DFT results

2H-MoTe2 in P63/mmc, hafnium atom occupying a molybdenum lattice site (Hf(Mo)), on 1 of 8 sublattice sites
functional: r2SCAN+rVV10
cell parameter a: 3.567 Å
unit-cell parameter c: 14.21 Å
average distance from the dopant site to its 6 nearest neighbors: 2.834 Å
volume change per atom: 1.730 %

Ge4SSe3 in P21
functional: r2SCAN+rVV10
cell parameter a: 7.495 Å
length of lattice vector b: 4.528 Å
unit-cell parameter c: 11.49 Å

Ba3As2Bi in P-62m
functional: r2SCAN
cell parameter a: 9.033 Å
unit-cell parameter c: 6.725 Å
crystal density: 5.387 g/cm³
mean NN distance: 3.068 Å
avg. NN distance (Bi): 2.980 Å

Mg3Cd3S5Te in Cm, arsenic atom occupying a sulfur lattice site (As(S)) (site 3 of 5), on 1 of 15 sublattice sites
functional: r2SCAN
cell parameter a: 15.62 Å
length of lattice vector b: 4.103 Å
unit-cell parameter c: 9.979 Å
average distance from the dopant site to its 4 nearest neighbors: 2.587 Å
volume change per atom: 0.672 %

Ba2P in Cmce, Cs substituting for Ba, 1 in 16
functional: PBEsol
cell parameter a: 4.599 Å
length of lattice vector b: 7.912 Å
unit-cell parameter c: 16.19 Å
average distance from the dopant site to its 3 nearest neighbors: 3.518 Å
volume change per atom: 2.459 %

Ti2TaAlC2 in P-3m1
functional: r2SCAN
cell parameter a: 3.077 Å
unit-cell parameter c: 18.74 Å

Ca10PbSb5 in Amm2, far pair
functional: r2SCAN
cell parameter a: 13.92 Å
length of lattice vector b: 15.85 Å
unit-cell parameter c: 9.106 Å
closest separation of the Pb atom pair: 6.961 Å

Li3Ta3O8N in P1, widely separated impurity pair
functional: HSE06
cell parameter a: 6.664 Å
length of lattice vector b: 7.518 Å
unit-cell parameter c: 8.331 Å
closest separation of the N atom pair: 4.034 Å

CaLa5 in P4/mmm
functional: r2SCAN
cell parameter a: 3.746 Å
unit-cell parameter c: 16.30 Å

WMoS2Se2, nitrogen atom occupying a sulfur lattice site (N(S)) (next to 2 Mo and 1 W) in a sheet, on 1 of 12 sublattice sites
functional: r2SCAN
cell parameter a: 3.240 Å
length of lattice vector b: 5.615 Å
height difference Δz between the highest and lowest atoms: 3.433 Å
average distance from the dopant site to its 3 nearest neighbors: 2.001 Å
relative change in area per atom: -0.533 %

Fe3Co4Al in P4/mmm
functional: r2SCAN
cell parameter a: 4.013 Å
unit-cell parameter c: 5.682 Å

NbFeCoGa in F-43m
functional: PBEsol
cell parameter a: 5.860 Å
crystal density: 9.157 g/cm³
mean NN distance: 2.537 Å
average distance between Nb and its 8 nearest neighbours: 2.537 Å